Within optB88-vdW, a neutral Te vacancy (VTe) (site 1 of 3) in a sheet of Bi2Sb2S3Te3 (20-atom cell, chemical potentials of the pure elements) (remark: doubtful: it includes the strain energy of another functional's geometry) is found to have an E_form of 1.58 eV.

Within DFT (PBEsol), a neutral Ni vacancy (VNi) in niccolite (nickel monoarsenide) (supercell of 32 atoms, under arsenic-rich conditions) is found to have an E_form of 0.15 eV.

Within MACE-MPA-0 (machine-learned potential), a neutral Mn vacancy in MnPtSb [F-43m] (24-atom cell, from the pure elements) is found to have an E_form of 0.77 eV.

Within rVV10, neutral antisite W on the Te sublattice (WTe) (site 3 of 4) in ordered W0.25Mo0.75Te2 [P-6m2] (36-atom cell, chemical potentials of the pure elements) is found to have an E_form of 4.35 eV.

Within PET-MAD-S 1.6 (machine-learned potential), a neutral Ta vacancy in ZrTaCN [P3m1] (36-atom cell, from the pure elements) is found to have an E_form of 5.07 eV.

Within DFT (PBE), neutral H in an interstitial position (H_i) in TaSiC2 [P3m1] (32-atom cell, chemical potentials of the pure elements) is found to have an E_form of -0.09 eV.

Within DFT (PBEsol), a neutral S antisite on the Re site in tetragonal ReSTe [I4̄m2, No. 119] (24-atom cell, from the pure elements) (remark: doubtful: it includes the strain energy of another functional's geometry) is found to have an E_form of 2.32 eV.

Within DFT (r2SCAN), a neutral Cu vacancy in IrCuAl4 [I422] (24-atom cell, from the pure elements) is found to have an E_form of 1.09 eV.

Within DFT (PBEsol), a neutral N vacancy (VN) (next to 1 Al and 3 Ga) in AlGa2N3 [Imm2] (30-atom cell, chemical potentials of the pure elements) is found to have an E_form of 4.25 eV.

Within DFT (r2SCAN), a neutral Sb vacancy (VSb) in GST-124 (GeSb2Te4) [R-3m] (28-atom cell, chemical potentials of the pure elements) is found to have an E_form of 0.38 eV.

Within r²SCAN+D4, a neutral O vacancy (site 2 of 2) in β-K2CO3 [C2/c] (36-atom cell, from the pure elements) (remark: doubtful: it includes the strain energy of another functional's geometry) is found to have an E_form of 4.91 eV.

A neutral Ti vacancy (VTi) in FeB-type titanium monosilicide [Pnma] (supercell of 32 atoms, under titanium-rich conditions) was studied in DFT (PBE), where its E_form equals 3.26 eV.